Simulation summary

According to HSE12s, TaCo2In (Fm-3m) (on the lattice of TaRu2In) (remark: doubtful; without LO-TO splitting) has a highest phonon wavenumber at q = 0 (without LO–TO splitting) of 205 1/cm. According to HSE06 hybrid DFT, BiInO$_{8}$Ta$_{2}$ (P$\bar{1}$) (+0.8% (001) biaxial strain) (remark: without LO-TO splitting) has a highest phonon wavenumber at q = 0 (without LO–TO splitting) of 889 1/cm. According to vdW-DF3-opt2, zinc telluride (ZnTe) (F$\bar{4}$3m) (sheared by +1.5% between the [110] and [001] axes) has a calculated VBM–CBM gap of 1.05 eV. As measured, unstrained ZnTe (F-43m) has a band gap of 2.3 eV (bulk). At the r2SCAN meta-GGA level, ordered Cs$_{0.5}$K$_{0.5}$InO (Cm) shows a mean atomic volume of 25.9 Å³ per atom. At the r2SCAN meta-GGA level, CdRh$_{5}$ (P4/mmm) ([110] axis strained uniaxially by +2.4%) shows a strain averaged over the two transverse directions of -0.733 %. At the HSE06 hybrid DFT level, AsKLiRb (P2$_{1}$/m) shows a calculated lowest direct band-gap energy E$_{dir}$ of 1.444 eV, a Voigt–Reuss–Hill shear modulus of 8.37 GPa, a polycrystalline Young's modulus (Hill) of 21.46 GPa, a Poisson's ratio (Voigt–Reuss–Hill average) of 0.283, a polycrystalline longitudinal sound velocity of 3.222 km s⁻¹ and a transverse sound velocity v$_{t}$ of the polycrystalline aggregate of 1.773 km s⁻¹. At the MACE-MPA-0 (machine-learned potential) level, As$_{2}$Cd$_{2}$Ge$_{2}$P$_{2}$PbSn (P1) (+1.6% (100) biaxial strain) shows a strain energy of 1.744 meV per atom and a mean biaxial stress (tension positive) of 0.658 GPa. According to r2SCAN meta-GGA, AlAsSeZn (R3m) has a minimum optical phonon frequency ω$_{min}$ at the Γ point (imaginary modes negative) of 66.49 1/cm, a direction-averaged lattice contribution to the thermal conductivity at 300 K of 18.48 W m⁻¹ K⁻¹, a κ$_{lat}$ ⊥ c at 300 K of 19.50 W m⁻¹ K⁻¹ and a κ$_{l}$,avg (300 K, no isotope scattering) of 19.34 W m⁻¹ K⁻¹. According to r²SCAN+SOC, CdNY$_{3}$ (Pmmm) has a heat of formation of -0.89 eV/atom. According to PET-MAD-S 1.6 (machine-learned potential), BaN$_{2}$Zr (P4/nmm) has a mean atomic volume of 18.3 Å³ per atom. According to MS0, BrHIRb (Pm) has a mean atomic volume of 43.6 Å³ per atom. According to r2SCAN meta-GGA, B$_{2}$Co$_{2}$MnNi (Fmm2) (sheared by +0.75% between the [001] and [100] axes) has a minimum optical phonon frequency ω$_{min}$ at the Γ point (imaginary modes negative) of 144.1 1/cm.